DFT results

An O atom (bonded to 2 In and 2 Ga at 1.84 to 2.51 Å) in amorphous multicomponent oxide with In, Ga and Zn cations in a mole ratio of 3:2:1 (non-defective cell, melt-quench realization 4) was studied in DFT-r2SCAN (remark: such values missed their lab check; a learned potential made the glass; the sign means little, as η is near 1), where its C_Q(¹⁷O) equals -3.24 MHz and its η$_{Q}$ equals 0.95.

Within LAK on r2SCAN geometries, an O atom (bonded to 1 Ga and 2 Zn; 2.92 Å from the defect) at an O vacancy holding two H (charge 0; as two H on metals; the missing O was bonded to 1 Ga and 2 Zn; nearest metals Ga at 1.8 Å, Zn at 2.0 Å, Zn at 2.1 Å, Zn at 2.8 Å and Zn at 3.7 Å) in a-Ga-Zn-O (cation ratio Ga:Zn = 1:1) (remark: such values missed their lab check; a learned potential made the glass) is found to have a C_Q(¹⁷O) of 3.36 MHz.

Within HSE06 on r2SCAN geometries, an O atom (bonded to 1 In, 1 Ga and 1 Zn; 3.38 Å from the defect) at interstitial H (charge -1; as a hydroxyl; nearest metals In at 2.5 Å, Zn at 2.7 Å, Zn at 2.7 Å, In at 3.6 Å and Ga at 3.6 Å) in amorphous InGaZnO4 of low density (4.75 g/cm³) (remark: such values missed their lab check; a learned potential made the glass; metals trap two of the electrons, and in HSE06 such forms are almost never as stable as charge +1) is found to have a C_Q(¹⁷O) of 6.10 MHz.

An O atom (bonded to 3 Ga at 1.83 to 1.99 Å) in amorphous In-Ga-Zn oxide (In:Ga:Zn = 1:4:1) (defect-free, quenched sample 7) was studied in HSE06 on r2SCAN geometries (remark: such values missed their lab check; a learned potential made the glass), where its C_Q(¹⁷O) equals -4.94 MHz.

Within DFT-r2SCAN, an O atom (bonded to 2 In and 2 Zn; 2.54 Å from the defect) at two interstitial H from a split H2 (charge 0; as one H on metal and a hydroxyl; the metals nearest to either H are Zn at 1.7 Å, Zn at 1.8 Å, Zn at 2.2 Å, In at 2.6 Å and In at 2.8 Å) in amorphous multicomponent oxide with In, Ga and Zn cations in a mole ratio of 2:1:3 (remark: such values missed their lab check; a learned potential made the glass) is found to have a C_Q(¹⁷O) of 1.95 MHz and a η$_{Q}$ of 0.64.

An O atom (bonded to 3 Ga; 2.72 Å from the defect) at an O vacancy holding two H (charge +2; as one H on metal and a hydroxyl; the missing O was bonded to 3 Ga; nearest metals Ga at 2.0 Å, Ga at 2.1 Å, Ga at 2.3 Å, Ga at 2.8 Å and Ga at 3.1 Å) in amorphous In-Ga oxide (In:Ga = 1:2) was studied in LAK on r2SCAN geometries (remark: such values missed their lab check; a learned potential made the glass), where its C_Q(¹⁷O) equals 5.17 MHz.

Within HSE06 on r2SCAN geometries, an O atom (bonded to 3 Ga; 2.64 Å from the defect) at an O vacancy (charge +2; the missing O was bonded to 4 Ga; nearest metals Ga at 2.1 Å, Ga at 2.3 Å, Ga at 2.4 Å, Ga at 2.7 Å and Ga at 3.1 Å) in a-In-Ga-O (cation ratio In:Ga = 1:5) (remark: such values missed their lab check; a learned potential made the glass; includes a lasting rearrangement of the glass) is found to have a C_Q(¹⁷O) of 6.74 MHz.

Within HSE06 on r2SCAN geometries, an O atom (bonded to 1 Ga and 2 Zn at 1.84 to 2.00 Å) in a-Ga-Zn-O (cation ratio Ga:Zn = 1:5) (non-defective cell, melt-quench realization 7) (remark: such values missed their lab check; a learned potential made the glass) is found to have a C_Q(¹⁷O) of 3.57 MHz.

Within LAK on r2SCAN geometries, an O atom (bonded to 1 Ga and 2 Zn; 2.79 Å from the defect) at an O vacancy (charge +2; the missing O was bonded to 1 Ga and 3 Zn; nearest metals Zn at 2.1 Å, Ga at 2.3 Å, Zn at 2.5 Å, Zn at 2.7 Å and Zn at 2.9 Å) in amorphous Ga-Zn oxide (Ga:Zn = 1:2) (remark: such values missed their lab check; a learned potential made the glass; includes a lasting rearrangement of the glass) is found to have a C_Q(¹⁷O) of 4.58 MHz.

An O atom (bonded to 3 Ga; 2.88 Å from the defect) at interstitial H (charge -1; as H on metal; nearest metals Ga at 1.6 Å, Ga at 3.3 Å, Ga at 3.4 Å, Ga at 3.5 Å and Ga at 3.5 Å) in a-Ga-Zn-O (cation ratio Ga:Zn = 2:1) was studied in DFT-r2SCAN (remark: such values missed their lab check; a learned potential made the glass; usually not the lowest form at this charge), where its C_Q(¹⁷O) equals 5.39 MHz and its η$_{Q}$ equals 0.31.

An O atom (bonded to 3 Ga at 1.83 to 1.93 Å) in a-Ga-Zn-O (cation ratio Ga:Zn = 5:1) (non-defective cell, melt-quench realization 4) was studied in DFT-r2SCAN (remark: such values missed their lab check; a learned potential made the glass), where its C_Q(¹⁷O) equals 4.48 MHz and its η$_{Q}$ equals 0.66.

An O atom (bonded to 1 In and 2 Ga; 3.77 Å from the defect) at interstitial H (charge -1; as H on metal; nearest metals In at 1.8 Å, In at 2.0 Å, Ga at 2.7 Å, In at 3.5 Å and In at 3.6 Å) in a-In-Ga-O (cation ratio In:Ga = 2:1) was studied in HSE06 on r2SCAN geometries (remark: such values missed their lab check; a learned potential made the glass; usually not the lowest form at this charge; includes a lasting rearrangement of the glass), where its C_Q(¹⁷O) equals 5.62 MHz.